Computed values

We ran r2SCAN+rVV10 on orthorhombic KIO2Cl2 (Cmcm) and found that its ΔE(VB1–VB2) is 0.00 eV.